Calculated properties

Calculations on the 180° polarization domain wall on the (010) plane of orthorhombic Hf$_{0.75}$Zr$_{0.25}$O$_{2}$ (space group No. 29, Pca2_1) (with the tetragonal pattern kept and the polar layers in register, cations ordered with one Zr in each 12-atom cell) with DFT (PBEsol) (remark: not checked against measurements) yield a domain-wall energy of 373.3 mJ/m², an E$_{m}$ of the whole wall for one step, with O retained in its cation tetrahedron of 58.0 mJ/m² and a polarization change across the domain wall, O staying in its cation tetrahedron of 108.8 μC/cm2. Calculations on the reaction O-H* + Ru(acac)2(CO)2 → O-Ru(acac)(CO)2* + Hacac (Ru(acac)2(CO)2 = bis(acetylacetonato)dicarbonylruthenium) at a full inhibitor layer of acetic acid (bound by AcOH + OH* → C2H3O2* + H2O; 3.4 per nm²), less one molecule per cell, on amorphous SiO$_{2}$ with 4.1 OH/nm² (simulation cell cross-section 1.45 nm²) with r2SCAN+rVV10 (remark: one patch of a glass that a learned potential made; the slab has a lower form) yield a Bader charge of the reacting H atom at the transition state of 0.68 e and a Bader charge of the reacting Ru atom at the transition state of 1.41 e. Calculations on cyclo[CCH(O)CHCCHCH]* → CHCCHCHCCHO* on W(110) with rev-vdW-DF2 yield a C···C distance in the TS, breaking bond of 1.81 Å, a ν$_{imag}$ of the transition state (magnitude, slab frozen) of 404 cm⁻¹, a net Bader charge of the adsorbate at the transition state of -2.34 e and a zero-point vibrational energy correction to the forward reaction barrier of -0.05 eV. Calculations on the reaction Al(NMe2)* + 2 F* → Al vacancy + AlF2(NMe2)(g) at a top Al atom (originally bonded to 3 F and 3 O) on fluorinated alpha-Al$_{2}$O$_{3}$(0001), 10.2 F/nm² (rebuilt surface geometry, in-plane cell area 1.37 nm²) with r2SCAN+rVV10 (remark: not checked against measurements; the starting site has a lower form; the surface has many rebuilt forms, and lower ones may exist) yield an E$_{des}$(etch product) of 5.55 eV. With optB88-vdW//rev-vdW-DF2, we obtain for CH$_{3}$OH on the (110) surface of molybdenum precovered with 5.3 bromine atoms per nm² (cell cross-section 1.12 nm^2) (remark: the same calculation in rev-vdW-DF2 missed its lab check on clean surfaces; the layer rearranges into a higher form than its reference, and a lower one may exist) a surface binding energy of the adsorbate, E$_{b}$ (negative if bound) of -0.71 eV and an adsorption energy penalty vs. the clean surface (positive = weaker binding) of 0.16 eV. With r2SCAN meta-GGA, we obtain for an O atom (neighbours In at 2.13 Å (which has 5 O), In at 2.20 Å (6 O), In at 2.22 Å (5 O), In at 2.52 Å (6 O); 2.34 Å from the defect) at an O vacancy (charge +2; the missing O was bonded to 3 In and 1 Zn; nearest metals In at 2.1 Å, Zn at 2.1 Å, In at 2.3 Å, In at 2.7 Å and In at 3.3 Å) in amorphous indium gallium zinc oxide with an atomic ratio of In:Ga:Zn = 2:1:2 (remark: not checked against measurements; a learned potential made the glass; without the cell's charged background, about 0.2 eV higher per unit of positive charge; with the core hole its sign may differ) an initial-state O 1s core-level binding energy shift relative to the O average in the defect-free film of -0.17 eV and an initial-state O 1s core-level binding energy shift relative to the same atom in the defect-free structure of 0.58 eV. Calculations on an O atom (bonded to 2 In and 1 Zn; to 1 In and 2 Zn without the defect; 2.29 Å from the defect) at an O vacancy holding one H (charge +1; as H on metal; the missing O was bonded to 3 In and 1 Zn; nearest metals In at 1.9 Å, Zn at 2.0 Å, In at 2.5 Å, In at 3.1 Å and Zn at 3.5 Å) in amorphous indium gallium zinc oxide with an atomic ratio of In:Ga:Zn = 4:2:3 with r2SCAN meta-GGA (remark: not checked against measurements; a learned potential made the glass; without the cell's charged background, about 0.2 eV higher per unit of positive charge; with the core hole its sign may differ) yield an initial-state O 1s core-level binding energy shift relative to the O average in the defect-free film of -0.09 eV and an initial-state O 1s core-level binding energy shift relative to the same atom in the defect-free structure of 0.49 eV. Calculations on an ordered monolayer of the thiol C4H10S (R-SH → RS* + ½ H2, R = butyl) on clean silver (111) surface with optB88-vdW on rev-vdW-DF2 geometries (remark: this kind of calculation missed its lab check; without the metal adatoms that real thiolates bind) yield a grafting density giving the lowest per-molecule energy (of 3.97, 4.63 and 5.56) of 3.97 molecules/nm². With CCSD(T)//ωB97X-D3(BJ), we obtain for gaseous In(O)Me (name: methyloxoindium) (remark: not checked against measurements) an ionisation energy (vertical) of 8.99 eV, an ionization energy (adiabatic) of 8.71 eV and an adiabatic electron affinity (AEA) of 0.77 eV. Calculations on an O atom (bonded to N, and to Si of the surface) of intact adsorbed Co(CO)3(NO) on Si(100)-p(2×2) (clean, buckled dimers) (adsorbate coverage of 0.85 per nm²) with HSE06 ΔSCF on r2SCAN+rVV10 geometries (remark: not checked against measurements; less sure, as electrons probably drifted into a level that the hole pulls down) yield a chemical shift ΔE$_{b}$ of the oxygen 1s binding energy relative to oxygen bonded to nitrogen in Co(CO)$_{3}$(NO) vapour of -3.63 eV. With LAK ΔSCF on r2SCAN geometries, we obtain for a Hf atom (bonded to 5 O at 2.02 to 2.13 Å and 1 N at 2.13 Å; bonded to the added N; 2.9 Å into the monoclinic HfO2(010) from the electrode's outer plane) at N on O's site (1.7 Å into the monoclinic HfO2(010) from the electrode's outer plane) in a stack of W(110)/m-HfO$_{2}$(010)/W(110) MIM structure with 5.6 added oxygen atoms per nm² (remark: atoms' shifts narrowly missed their lab check; one small model of the interface; the oxide's binding energies are probably too high) a Hf 4f BE shift vs. HfF$_{4}$(g) (solid from E$_{F}$, gas from E$_{vac}$) of -8.66 eV. With r2SCAN meta-GGA, we obtain for interstitial W in WSi2 (space group I4/mmm) (remark: a host atom left its site as it relaxed) a ΔV$_{rel}$, 225-site supercell of 29.0 Å^3 and a shortest defect–Si distance of 2.37 Å. Calculations on *SiHN(C(CH$_{3}$)(NCH$_{3}$))(CH$_{3}$) → *Me-amd + *SiH on RuSi(110) (CsCl type, Ru/Si-term.) (Me-amd: N,N'-dimethylacetamidinate) with optB88-vdW//rev-vdW-DF2 (remark: not checked against measurements) yield a reaction energy with each species adsorbed separately of 0.43 eV. With LAK with a full core hole on r2SCAN geometries, we obtain for an O atom (of a hydroxyl; neighbours Ga at 1.89 Å (which has 4 O), Zn at 2.00 Å (4 O), In at 2.48 Å (6 O); H at 1.017 Å; 1.02 Å from the defect) at interstitial H (charge +1; as a hydroxyl; nearest metals Zn at 2.4 Å, In at 2.6 Å, Ga at 2.6 Å, In at 2.8 Å and In at 2.9 Å) in amorphous InGaZnO$_{4}$ quenched at 270 K/ps (broadened by 1 eV, energy scale aligned to the experimental peak of ZnO) (remark: such values missed their lab check; a learned potential made the glass) an O K-edge absorption onset at a cross section of 0.25 Mb of 533.92 eV, an O K-edge XAS centroid (528–548 eV) of 539.83 eV, an energy of the 1st of 2 peaks in the oxygen K-edge X-ray absorption spectrum of 537.3 eV and an O K-edge XAS peak position (peak 2 of 2) of 539.9 eV. With r2SCAN meta-GGA, we obtain for H interstitial in amorphous In$_{2}$O$_{3}$ (E$_{F}$ = E$_{CBM}$, μ = ½E(H$_{2}$)) (remark: a learned potential made the glass; the activation energy is too high, to judge by measurements) an inter-sample standard deviation of the lowest formation energy plus the long-range migration barrier, charge state +1 of 0.10 eV. Calculations on the reaction SiH2I2 → SiHI2* + H* at a full inhibitor layer of aniline (bound by aniline → C6H6N* + ½ H2; 5.4 per nm²), less one molecule per cell, on pristine Cu(111) (simulation cell cross-section 1.48 nm²) with r2SCAN+rVV10 (remark: not checked against measurements; the top may be a constrained point on the way into the layer) yield a TS energy relative to separated reactants of 0.07 eV and a ΔE$_{TS}$, inhibited minus uninhibited surface, each at its best site of 1.32 eV. Calculations on gaseous ZrPhCl3 (name: trichloro(phenyl)zirconium) with ωB97M-V without VV10//ωB97X-D3(BJ) (remark: not checked against measurements) yield an electronic contribution to the mean static polarizability of 23.2 Å^3. With harmonic transition-state theory on r2SCAN+rVV10//rev-vdW-DF2, we obtain for the reaction cyclo[CH(SiI3)CHCHCHCH]* → cyclo[CH(SiI2)CHCHCHCH]* + I* on Si-terminated PtSi(011) (axes b < a < c) (remark: the same calculation in rev-vdW-DF2 missed its lab check on barriers) a log10 of the forward rate constant in s⁻¹ at 200 °C of 5.9, a log10 of the forward rate constant in s⁻¹ at 300 °C of 7.1, a log10 of the forward rate constant in s⁻¹ at 400 °C of 8.0, a log10 of the site-normalized backward rate constant in s⁻¹ at unit coverages, 300 °C of -4.7 and a log10 of the reactive sticking probability at 300 °C of 0.0. Calculations on an O atom (bonded to 3 In and 1 Ga; 2.37 Å from the defect) at an O vacancy holding one H (charge +1; as H on metal; the missing O was bonded to 3 In and 1 Ga; nearest metals In at 2.0 Å, In at 2.2 Å, In at 2.3 Å, Ga at 2.9 Å and In at 3.7 Å) in a-InGaO (In:Ga = 3:1) with r2SCAN meta-GGA (remark: such values missed their lab check; a learned potential made the glass) yield a ¹⁷O quadrupole coupling constant (C_Q) of -2.25 MHz and an EFG tensor asymmetry of 0.40. Calculations on the reaction Ti(N(CH3)2)3Cp(g) + 2 SiCl4(g) + 5 H2(g) → TiSi2(s) + 3 CH3NCH2(g) + 5/2 C2H4(g) + 8 HCl(g) with r2SCAN+rVV10//rev-vdW-DF2 (remark: this method missed its lab check, putting depositions too far uphill) yield a reaction energy (electronic) of 10.96 eV, a free energy of reaction, ΔG$_{r}$, at 200 °C and a partial pressure of 1 bar for each gas of 6.26 eV, a free energy of reaction, ΔG$_{r}$, at 300 °C and a partial pressure of 1 bar for each gas of 5.32 eV and a free energy of reaction, ΔG$_{r}$, at 400 °C and a partial pressure of 1 bar for each gas of 4.39 eV. Calculations on the dissociation of gaseous Y(SH) into Y and SH with ωB97M-V//ωB97X-D3(BJ) (remark: not checked against measurements; an atom's spin-orbit lowering may be too small) yield a ΔE$_{diss}$(0 K) of 3.85 eV. With PBE0-D3(BJ)//ωB97X-D3(BJ), we obtain for the reaction MoF$_{3}$Cl$_{3}$(g) + e⁻ → MoF$_{2}$Cl$_{3}$⁺(g) + F⁻(g) + e⁻ (remark: not checked against measurements) a thermodynamic energy threshold E$_{thr}$ at 0 K of 9.05 eV. With DFT-LDA, we obtain for a parallel bilayer of SnS2 on GaS midway between AbbA BcA and AbbA CaB stacking (sites lettered from the bottom, anions in capitals, strained to a common lattice) (remark: not checked against measurements) a stacking energy ΔE referenced to AbbA BcA of 17.01 meV per unit cell, a d$_{int}$ (distance between the layers' facing atomic planes) of 3.077 Å and an electrostatic potential difference (vacuum above minus vacuum below) of -38.4 mV. With ωB97M-V//ωB97X-D3(BJ), we obtain for the reaction SeO$_{2}$Cl⁺(g, rearranged) → SeOCl⁺(g) + O(g) (remark: not checked against measurements) a dissociation energy (T = 0 K) of 2.28 eV. Calculations on the gas-phase silylation reaction HfF$_{4}$ + SiH$_{4}$ → Hf(SiH$_{3}$)F$_{3}$ + HF with PBE0-D3(BJ)//ωB97X-D3(BJ) (remark: not checked against measurements) yield an enthalpy of reaction at 298 K of 205.6 kJ/mol. With optB88-vdW//rev-vdW-DF2, we obtain for the elementary step CHCHCHC* + * → CCHCHC* + H* on Ir(111) (remark: the same calculation in rev-vdW-DF2 missed its lab check) an energy barrier for the surface reaction from the adsorbed initial state of 0.43 eV. With CCSD(T) with measured sublimation enthalpies and rev-vdW-DF2's formation energy of the solid, we obtain for the reaction 2 NiCp2(g) + SiH3CH3(g) → Ni2Si(s) + 4 CpH(g) + 1/2 C2H4(g) an enthalpy of reaction at 298 K of -1.30 eV. Calculations on O on P's site in zinc-blende InP (space group F-43m) (charge -1) with DFT (PBEsol) (remark: from a small supercell, whose images affect the defect strongly) yield an O–In distance to the 4 nearest In neighbors of 2.28 Å and an O–In bond-stretching stiffness for each of the 4 In atoms closest to O of 3.7 eV/Å². Calculations on the splitting of an adsorbed H$_{2}$ molecule into 2 H adatoms on Ru(0001) with harmonic transition-state theory on r2SCAN+rVV10//rev-vdW-DF2 (remark: the same calculation in rev-vdW-DF2 missed its lab check on barriers; it probably has a faster way to split) yield a log10 of the site-normalized backward rate constant in s⁻¹ at unit coverages, 300 °C of 7.0 and a log10 of the reactive sticking probability at 300 °C of 0.0. With ωB97M-V/SMD//B3LYP-D4, we obtain for acidic Si–N hydrolysis (cluster: Si(CH$_{2}$SiH$_{3}$)(OH)$_{2}$-NHSiH$_{3}$, model for: SiCN, etchant: aq. H$_{3}$O⁺) (3 additional explicit H₂O, etchant at 1 mol L⁻¹, associative reaction path) (remark: this method missed its lab check) a free energy of the pre-reaction complex with respect to the isolated reactants at 25 °C of 21.9 kJ/mol, a Gibbs free energy of the first transition state (Si-O bond formation) relative to the separated reactants at 25 °C of 39.4 kJ/mol, a ΔG(INT) vs. separated reactants (adduct, 25 °C) of 26.9 kJ/mol, a Gibbs energy of the Si–N cleavage/H-transfer transition state TS2 at 25 °C relative to the reactants at infinite separation of 44.9 kJ/mol and a G$_{rel}$ of the product complex (25 °C, reference: infinitely separated reactants) of -27.5 kJ/mol. With optB88-vdW//rev-vdW-DF2, we obtain for an acac adlayer on Al/Ni-terminated NiAl(110) (0.94 nm² cell, acac: acetylacetonate) (remark: not checked against measurements) an adlayer formation energy per adsorbate at 1.1 nm⁻², from CH$_{4}$(g), H$_{2}$O(g) and H$_{2}$(g) of 3.70 eV, an adlayer formation energy per adsorbate at 2.1 nm⁻², from CH$_{4}$(g), H$_{2}$O(g) and H$_{2}$(g) of 3.60 eV, an adlayer formation energy per adsorbate at 3.2 nm⁻², from CH$_{4}$(g), H$_{2}$O(g) and H$_{2}$(g) of 3.76 eV and an adlayer formation energy per adsorbate at 4.3 nm⁻², from CH$_{4}$(g), H$_{2}$O(g) and H$_{2}$(g) of 4.16 eV. Calculations on the Ba$_\text{Ge}$ defect in rhombohedral germanium monotelluride (at the chemical-potential limit giving the lowest formation energy, Δμ(Ba) = -4.39 eV, Δμ(Ge) = 0 eV (elemental references)) with r2SCAN+rVV10 with HSE06 band edges (remark: the defect may not keep this charge in a larger cell; not checked against measurements) yield an E$_{form}$ at the VBM (q = -2) of 3.48 eV, an E$_{form}$ at the VBM (q = -3) of 4.36 eV and an E$_{form}$ at the VBM (q = -4) of 5.24 eV.